compound & space group & system & method & remark & result \\
\hline
Pd$_{7}$Cu & Fm$\bar{3}$m, no. 225 & neutral missing Cu atom (v$_{\mathrm{Cu}}$), 32-atom cell & r2SCAN & doubtful & electronic DOS in a window of about ±0.4 eV centered on the Fermi energy 1.352 states/eV per atom \\
Zr$_{2}$In & P6$_{3}$/mmc, no. 194 & - & r2SCAN & - & V/N 22 A^3/atom \\